DFT results

D019 TiCo3, (10-10) slab, 8.7 Å film
functional: DFT-r2SCAN
remark: doubtful
E_vac − EF: 4.25 eV

Ti5NbIr6 [#71], (010) slab, 10.5 Å film
functional: DFT-PBEsol
E_vac − EF: 4.57 eV